DFT results

* Ti4AlSb in C2/m: GGA-PBEsol D(E) averaged from about 0.2 eV below to about 0.2 eV above E_F 0.869 states/eV per atom, VRH shear modulus G 65.48 GPa, E_Hill 167.2 GPa, VRH Poisson's ratio 0.277, polycrystalline longitudinal elastic wave velocity v_l 6.173 km/s, transverse sound velocity v_t of the polycrystalline aggregate 3.429 km/s
* LaIrCoO6 in P312, (11-20) surface, 7.6 Å film: GGA-PBEsol theoretical electronic band gap 0.00 eV